Simulation summary

crystal & symmetry & theory & remark & computed band gap [eV] \\
\hline
EuReO4 & Cmcm & r2SCAN meta-GGA & - & 0.00 \\
AgAuNb2Se4 & P-3m1 & HSE06 hybrid DFT & - & 0.00 \\
NpBiY$_2$O$_8$ & Cmmm & HSE06 hybrid DFT & - & 1.24 \\
AlAg$_3$Y & P2$_1$/m & r2SCAN meta-GGA & - & 0.00 \\
RhCoMg$_2$As$_2$ & Ibam & r2SCAN meta-GGA & - & 0.00 \\
IrIn6 & P4/mmm & r2SCAN meta-GGA & - & 0.00 \\
PtPdMnO$_6$ & P-31c & r2SCAN meta-GGA & - & 0.26 \\
CrRb$_2$Se$_3$ & Cmcm & HSE06 hybrid DFT & - & 0.00 \\
TlLi$_2$Br$_3$ & P-4m2 & r2SCAN+rVV10 & - & 3.74 \\
DyCsS$_2$ & P6$_3$/mmc & HSE06 hybrid DFT & 4f levels left out & 3.07 \\
ThCrSrN$_4$ & P2$_1$/m & HSE06 hybrid DFT & - & 2.71 \\
Cs$_2$NpO$_{10}$S$_2$ & P2$_1$/c & HSE06 hybrid DFT & - & 3.45 \\